{"compound": "Si(100)-2×1 slab with the dangling bond of every dimer atom saturated by one H", "system": "reaction Si-H* + Al(OMe)3 → Si-Al(OMe)2* + MeOH (ligand exchange on a hydrogen-ended surface), computational cell spanning 1.18 nm^2", "method": "r2SCAN+rVV10", "length of the new Al-Si bond in the product [Å]": 2.41}
{"compound": "ferroelectric orthorhombic HfO2", "system": "pair made of a zirconium-for-hafnium substitution and a scandium-for-hafnium substitution (Zr_Hf–Sc_Hf), charge 0, spin 1/2, about C1 symmetry, nucleus: O with 3 Hf at 2.02 to 2.21 Å, 2.59 Å from the atom with the most spin", "method": "HSE06", "remark": "the electron may be partly the host's own", "principal ¹⁷O hyperfine value (smallest in size) [MHz]": 0.43, "principal ¹⁷O hyperfine value (middle in size) [MHz]": 0.67, "principal ¹⁷O hyperfine value (largest in size) [MHz]": -39.7, "core-polarization part of the isotropic ¹⁷O hyperfine coupling [MHz]": 11.2}
{"compound": "4H-SiC", "system": "pair made of an oxygen interstitial defect and a beryllium-for-silicon substitution (O_i–Be_Si), most favourable atomic arrangement for each defect charge", "method": "HSEsol", "remark": "not checked against measurements", "relaxation volume (charge -2, Fermi level at the valence band top) [Å³]": 7.5, "relaxation volume (charge -2, Fermi level at the conduction band bottom) [Å³]": 6.7, "slope of the formation energy with tensile biaxial strain in the (001) plane (charge -2, Fermi level at the valence band top) [meV/%]": -9, "slope of the formation energy with tensile strain under uniaxial stress along [100] (charge -2, Fermi level at the valence band top, minimum over orientations) [meV/%]": -20, "slope of the formation energy with tensile strain under uniaxial stress along [100] (charge -2, Fermi level at the valence band top, maximum over orientations) [meV/%]": 30}
{"compound": "Al2SbAs", "space_group": "P-4m2", "system": "strontium-for-aluminum substitution (Sr_Al), alloy with ordered site occupancies", "method": "HSE06", "remark": "a charge may not be stable; unreliable, as a larger cell changes the relaxation energy greatly; not checked against measurements", "relaxation energy (electron capture at charge 0) [eV]": 0.25, "mean phonon energy (electron capture at charge 0) [meV]": 30}
{"compound": "amorphous In-Ga-Zn oxide (In:Ga:Zn = 2:3:1)", "system": "O atom (bonded to 1 In and 2 Ga at 1.85 to 2.10 Å), defect-free, quenched sample 7", "method": "HSE06 on r2SCAN geometries", "remark": "such values missed their lab check; a learned potential made the glass", "quadrupole coupling C_Q of ¹⁷O [MHz]": 4.80}
{"compound": "amorphous Ga-Zn mixed oxide with a molar Ga-to-Zn ratio of 1:2", "system": "Zn atom (bonded to 4 O; 3.00 Å from the defect) at interstitial H (charge +1; as a hydroxyl; nearest metals Ga at 2.5 Å, Zn at 2.6 Å, Zn at 2.7 Å, Ga at 2.8 Å and Zn at 3.0 Å)", "method": "LAK on r2SCAN geometries", "remark": "such values missed their lab check; a learned potential made the glass; includes a lasting rearrangement of the glass", "quadrupole coupling C_Q of ⁶⁷Zn [MHz]": 22.1}
{"compound": "zincblende GaAs", "system": "pair made of an arsenic monovacancy and a silicon-for-arsenic substitution (V_As–Si_As), charge 0, C1 symmetry, local vibrational mode: the highest of 3", "method": "r2SCAN", "share of the mode's kinetic energy (on the defect's Si)": 0.79, "share of the mode's kinetic energy (on a Ga 2.35 Å from the defect's Si)": 0.12, "share of the mode's kinetic energy (on a Ga 2.37 Å from the defect's Si, the higher in share of 2 such)": 0.04, "share of the mode's kinetic energy (on a Ga 2.37 Å from the defect's Si, the lower in share of 2 such)": 0.03, "angle of the motion from a ⟨100⟩ direction (for the defect's Si) [degrees]": 15}
{"compound": "rutile TiO2, clean (110) surface", "system": "ordered monolayer of the carboxylic acid C13H10O2 (R-COOH → RCOO* + H*, R = biphenyl-4-yl, H* on a surface anion), surface density 5.23 molecules per nm², 2 in each cell", "method": "optB88-vdW on rev-vdW-DF2 geometries", "remark": "not checked against measurements; sensitive to the slab's thickness; not every molecule is bonded to the surface; protons moved, so the layer isn't quite the equation's product", "reaction energy per molecule (from the uncoated surface and the gas, negative if favourable) [eV]": -2.40}
{"compound": "amorphous SiO2 with 4.1 OH per nm²", "system": "etch step (*O)Si(OH)3 + H2O(g) + H2O(g) → *OH + H2O(g) + Si(OH)4(g) (H2O breaking the last Si-O back bond, with a second H2O as the proton's relay; once the site has reacted with 2 H2O), at the Si that starts bonded to O at 1.62, O at 1.63, O at 1.63 and O at 1.63 Å, whose 1.63 Å bond breaks, 1.45 nm² cell", "method": "r2SCAN+rVV10", "remark": "one patch of a glass that a learned potential made; one site of one small amorphous model; the saddle may be that of another motion; the surface is metastable, as it has a lower form; charges from the smooth valence density", "Bader charge of the reacting Si atom at the transition state [e]": 3.22}
{"compound": "In2O3 in the amorphous phase", "system": "O atom (bonded to 3 In; 3.19 Å from the defect) at an O vacancy with one H 2.8 Å away (charge -1; as H on metal; the missing O was bonded to 4 In; the metals nearest to the vacant site are In at 1.8 Å, In at 2.1 Å, In at 2.1 Å, In at 2.6 Å and In at 3.7 Å)", "method": "r2SCAN", "remark": "not checked against measurements; a learned potential made the glass; it may ionize in a larger cell; metals trap two of the electrons, and in HSE06 such forms are almost never as stable as charge +1; without the cell's charged background, about 0.2 eV higher per unit of positive charge; with the core hole its sign may differ", "initial-state O 1s binding-energy shift (relative to its element's mean in the defect-free film) [eV]": -0.08, "initial-state O 1s binding-energy shift (relative to the same atom without the defect) [eV]": 0.16}
{"compound": "an extra Nb atom in amorphous W39Si23N38", "system": "relaxed from the largest voids, mean over sites", "method": "r2SCAN", "remark": "not checked against measurements; a learned potential made the glass; the glass settled further at some sites; an estimate, as the glass settled further at some sites", "solution energy (against bulk Nb) [eV]": -0.97}
{"compound": "SnS-type Pb2SeTe monolayer, PbSe side up and PbTe side down", "system": "diagonal-displacement phase, variable-cell relaxed", "method": "PBEsol", "remark": "not checked against measurements", "energy relative to the polar form [meV per 4-atom cell]": 0.10}
{"compound": "amorphous Ga-Zn oxide (Ga:Zn = 1:1)", "system": "O atom (bonded to 3 Ga; 3.12 Å from the defect) at an O vacancy holding one H (charge -1; as H on metal; the missing O was bonded to 2 Ga and 1 Zn; nearest metals Zn at 1.7 Å, Ga at 1.9 Å, Zn at 2.5 Å, Zn at 3.0 Å and Ga at 3.1 Å)", "method": "r2SCAN", "remark": "not checked against measurements; a learned potential made the glass; metals trap two of the electrons; includes a lasting rearrangement of the glass; without the cell's charged background, about 0.2 eV higher per unit of positive charge; with the core hole its sign may differ", "initial-state O 1s binding-energy shift (relative to its element's mean in the defect-free film) [eV]": 0.24, "initial-state O 1s binding-energy shift (relative to the same atom without the defect) [eV]": -0.03}
{"compound": "initially bare Al(111), then modified (added Cl: 3.6 per nm²)", "system": "recoil ejection of AlCl from the surface, kick along the outward normal to the group fragment of 1 Al and 1 Cl as a whole with ligands that it shared with its neighbours, which has 8 Al-Al and 1 Cl-Al bonds to the surface and whose Al lies 3.55 Å below the highest atom, 0.83 nm² cell at 0 K, one trajectory after a recoil of 4.001 eV", "method": "r2SCAN molecular dynamics", "magnetic moment within the fragment of 1 Al and 1 Cl's atomic spheres (at 15.56 fs) [μB]": 0.00, "magnetic moment within the fragment of 1 Al and 1 Cl's atomic spheres (at 31.5 fs) [μB]": 0.00, "magnetic moment within the fragment of 1 Al and 1 Cl's atomic spheres (at 47.99 fs) [μB]": 0.00, "magnetic moment within the fragment of 1 Al and 1 Cl's atomic spheres (at 69.96 fs) [μB]": 0.00, "magnetic moment within the fragment of 1 Al and 1 Cl's atomic spheres (at 93.29 fs) [μB]": 0.00, "magnetic moment within the fragment of 1 Al and 1 Cl's atomic spheres (at 124.46 fs) [μB]": 0.00}
{"compound": "SiO2 on Si0.5Ge0.5(001) strained to Si", "system": "Si dangling bond (backed by two Si and one Ge, a centre of the Pb family) near the interface, 0.9 Å into the Si0.5Ge0.5 from interface 1, total charge 0, reaction: Si• + HCl → Si-Cl + H", "method": "r2SCAN + harmonic transition-state theory", "remark": "one path at one site in one model; a route with other bond changes is lower; the released atom ends up bonded, not free; the products have a lower arrangement; only H's modes are counted; no tunnelling; not checked against measurements", "kinetic isotope effect on the reverse rate, hydrogen over deuterium (at 125 °C)": 3.2, "kinetic isotope effect on the reverse rate, hydrogen over deuterium (at 400 °C)": 2.0}
{"compound": "the reaction Cu(dmap)2* → Cu(CH3N(CH3)CH2C(CH3)O)(dmap)* + H* on Al-terminated θ-CuAl2(001) precovered with 5.5 C2H5 per nm²", "system": "1.83 nm² cell, dmap: 1-dimethylamino-2-propoxide", "method": "harmonic transition-state theory on RPBE//rev-vdW-DF2", "remark": "the surface itself rearranges; the layer rearranges into a higher form than its reference, and a lower one may exist; an adsorbed state may be short-lived; it may split as it lands; may be too fast, as any rise to the separated fragments isn't counted; the reactant is unbound in this method, so this means little", "log10 of the forward rate constant in s⁻¹ (200 °C)": -8.2, "log10 of the forward rate constant in s⁻¹ (300 °C)": -4.4, "log10 of the forward rate constant in s⁻¹ (400 °C)": -1.7}
{"compound": "clean W(110) surface", "system": "surface W atom (bonded to 10 W, and to O of the adsorbate; level with the adsorbate-free surface's top heavy atom; one of 2 alike) beside the adsorbed product of the step H2O → OH* + H* (H2O dissociates at a bond to H), coverage = 0.88/nm2", "method": "r2SCAN on r2SCAN+rVV10 geometries", "remark": "the product may have lower forms", "Bader charge of W (ground state) [e]": 0.21, "Bader charge of W (with the core hole, counting its charge) [e]": -0.35, "range of the initial-state W 4f7/2 shifts over the like atoms (highest less lowest) [eV]": 0.15}
{"compound": "amorphous In-Zn oxide (In:Zn = 1:1)", "system": "O atom (bonded to 2 In and 2 Zn; 3.32 Å from the defect) at an O vacancy (charge +2; the missing O was bonded to 4 In; nearest metals In at 1.7 Å, In at 2.5 Å, In at 2.7 Å, In at 2.7 Å and Zn at 3.5 Å)", "method": "LAK on r2SCAN geometries", "remark": "such values missed their lab check; a learned potential made the glass; the structure isn't a minimum in HSE06", "quadrupole coupling C_Q of ¹⁷O [MHz]": -3.75}
{"compound": "amorphous In-Ga-Zn oxide (In:Ga:Zn = 4:1:1)", "system": "O atom (of a hydroxyl; neighbours In at 2.20 Å (which has 6 O), In at 2.32 Å (6 O); H at 0.980 Å; 0.98 Å from the defect) at interstitial H (charge -1; as a hydroxyl; nearest metals In at 2.5 Å, In at 2.7 Å, In at 2.8 Å, In at 3.2 Å and In at 3.3 Å)", "method": "r2SCAN", "remark": "not checked against measurements; a learned potential made the glass; metals trap two of the electrons, and in HSE06 such forms are almost never as stable as charge +1; includes a lasting rearrangement of the glass; without the cell's charged background, about 0.2 eV higher per unit of positive charge; with the core hole its sign may differ", "initial-state O 1s binding-energy shift (relative to its element's mean in the defect-free film) [eV]": -0.12, "initial-state O 1s binding-energy shift (relative to the same atom without the defect) [eV]": 0.42}
{"compound": "initially clean amorphous InGaZnO4 in which O is replaced by 2 Cl, 0.9 per square nanometre", "system": "recoil ejection of ZnCl from the surface, collective outward-normal kick to ZnCl including bridging ligands, 2 Zn-O, 1 Zn-Cl and 1 Cl-Zn surface bonds, Zn 1.37 Å below the highest atom, 1.16 nm² cell, 0 K", "method": "PBEsol on r2SCAN geometries", "remark": "not checked against measurements; a learned potential made the glass", "frozen-atom removal energy (to take neutral ZnCl far away with every atom frozen) [eV]": 6.46}
{"compound": "Rh(C2H4)2(ads) → Rh(C2H4)(ads) + C2H4(ads) on RhAl(110) (Al/Rh termination, Al precoverage 11.9 nm⁻²)", "system": "periodic surface cell of 1.01 square nanometres", "method": "harmonic transition-state theory on optB88-vdW//rev-vdW-DF2", "remark": "the same calculation in rev-vdW-DF2 missed its lab check on clean surfaces' barriers", "log10 of the forward rate constant in s⁻¹ (200 °C)": 7.1, "log10 of the forward rate constant in s⁻¹ (300 °C)": 7.9, "log10 of the forward rate constant in s⁻¹ (400 °C)": 8.4, "log10 of the backward rate constant in s⁻¹ (300 °C, per site at unit coverages)": 1.1}
{"compound": "Si2N2O glass", "system": "one H2O molecule, at one cell's bottleneck, in a ring of 6 Si, 4 N and 2 O atoms, centred 1.89 Å from the nearest atom of the undisturbed glass, closest contact H to O 1.29 Å", "method": "PBE0-D3(BJ) on r2SCAN+rVV10 geometries", "remark": "not checked against measurements; a learned potential made the glass; for the intact gas, which may also react with the glass", "barrier to permeation (highest point of the easiest path through the glass, relative to the free gas) [eV]": 2.82, "barrier to diffusion (highest point of the easiest path through the glass, relative to the lowest site) [eV]": 3.52}
{"compound": "amorphous Al2O3 between TiN(001) electrodes with 5.2 more O per nm²", "system": "N atom (bonded to 5 Ti at 2.04 to 2.20 Å; 2.3 Å from the defect's centre; in the electrode's outer plane) at Si on Al's site (2.2 Å into the amorphous Al2O3 from the electrode's outer plane) in a stack", "method": "LAK ΔSCF on r2SCAN geometries", "remark": "atoms' shifts narrowly missed their lab check; one small model of the interface; the stack has a lower, rebuilt form", "core-level N 1s binding energy (from the Fermi level, calibrated to one measured line) [eV]": 396.40, "core-level N 1s binding-energy shift (relative to the mean line inside the electrode without the defect) [eV]": -0.84}
{"compound": "amorphous In-Ga mixed oxide with a molar In-to-Ga ratio of 1:1", "system": "In atom (bonded to 6 O at 2.00 to 2.31 Å), defect-free, melt-quenched sample 8", "method": "HSE06 on r2SCAN geometries", "remark": "such values missed their lab check, which had only other elements; a learned potential made the glass", "quadrupole coupling C_Q of ¹¹⁵In [MHz]": -311}
{"compound": "gaseous CuC5F6HN2 in the saturated vapor over solid Cu3(C5HF6N2)3 (C5HF6N2 has SMILES FC(F)(F)c1cc(C(F)(F)F)[n-]n1)", "system": "P-1 phase, molecular solid, 2 formula units in each primitive cell", "method": "PBE0-D4//rev-vdW-DF2", "remark": "the same calculation in rev-vdW-DF2 missed its lab check on differences between like compounds; melting and decomposition are ignored; this method overstates metal-organics' vapor pressures, on average over tenfold; a very soft mode may overstate the entropy and pressure", "mole fraction (at the temperature where the vapor pressure is 1 Torr)": 3.2e-21}
{"compound": "monoclinic ZrO2", "system": "pair made of a strontium-for-zirconium substitution and a chlorine-for-oxygen substitution (Sr_Zr–Cl_O), most favourable atomic arrangement for each defect charge", "method": "DD-r2SCAN", "remark": "not checked against measurements", "transition level above valence band (-1/-2) [eV]": 5.52, "pressure coefficient of the transition level's height above the valence band (-1/-2) [meV/GPa]": 24, "pressure coefficient of the transition level's depth below the conduction band (-1/-2) [meV/GPa]": -22}
{"compound": "interstitial Ga near the interface of amorphous Al2O3 on amorphous InGa3Zn2O8", "system": "6.8 Å into the amorphous InGa3Zn2O8 from interface 1, bonded to 4 O at charge +3, bonded to 1 In + 3 O at charge +1", "method": "HISS", "remark": "one site in one model; includes a wider rearrangement of the stack; not converged with the cell's size; the same calculation in HSE06 missed its lab check", "effective correlation energy U (charge +2) [eV]": -2.87}
{"compound": "amorphous Ga-Zn oxide (Ga:Zn = 5:1)", "system": "Ga atom (bonded to 4 O; 3.96 Å from the defect) at interstitial H (charge -1; as H on metal; nearest metals Ga at 1.5 Å, Zn at 2.0 Å, Ga at 3.0 Å, Ga at 3.3 Å and Ga at 3.3 Å)", "method": "HSE06 on r2SCAN geometries", "remark": "such values missed their lab check; a learned potential made the glass; usually not the lowest form at this charge; includes a lasting rearrangement of the glass", "quadrupole coupling C_Q of ⁷¹Ga [MHz]": 16.7}
{"compound": "hydrolysis of Si(CH3)3–NHSiH3 (a cluster mimicking SiCN) at the Si–N bond promoted by NH3(aq)", "system": "3 extra explicit H2O, [etchant] = 1 M, direct, adduct-free alternative to the lowest pathway found", "method": "PBE0-D3(BJ)/SMD//B3LYP-D4", "remark": "this method missed its lab check; ωB97M-V's Si-N barriers are far below those from measured etch rates", "Gibbs energy barrier at 25 °C (largest rise from the reactants or any minimum reached first) [kJ/mol]": 118.1}
{"compound": "Ti5Si3(0001) slab with Si/Ti termination and a NH2 adsorbate layer", "system": "periodic surface cell of 1.44 square nanometres", "method": "RPBE//rev-vdW-DF2", "remark": "not checked against measurements; the surface itself rearranges; at best metastable in rev-vdW-DF2; the program warned about an electronic state", "mean formation energy per adsorbate (13.9 per nm², against NH3(g) and H2(g)) [eV]": 0.31}
{"compound": "amorphous In-Ga-Zn oxide (In:Ga:Zn = 1:1:4)", "system": "O atom (bonded to 1 Ga and 3 Zn; 3.91 Å from the defect) at interstitial H (charge +1; as a hydroxyl; nearest metals Zn at 2.3 Å, Ga at 2.4 Å, Zn at 2.5 Å, Ga at 2.6 Å and Zn at 3.1 Å)", "method": "LAK on r2SCAN geometries", "remark": "such values missed their lab check; a learned potential made the glass; includes a lasting rearrangement of the glass", "quadrupole coupling C_Q of ¹⁷O [MHz]": 2.74}
{"compound": "solid Ir(C8H13O3)3 (C8H13O3 has SMILES CC([O-])=CC(=O)OC(C)(C)C)", "system": "molecular crystal, space group P21/c, 4 formula units per primitive cell, hypothetical packing copied from the Fe analogue", "method": "r2SCAN-D4//rev-vdW-DF2", "remark": "the same calculation in rev-vdW-DF2 missed its lab check on differences between like compounds", "static sublimation energy (no vibrations) [kJ/mol]": 142.0, "sublimation enthalpy at 298 K (estimated as the static energy minus 2RT) [kJ/mol]": 137.1, "D4 dispersion part of the static sublimation energy [kJ/mol]": 106.2}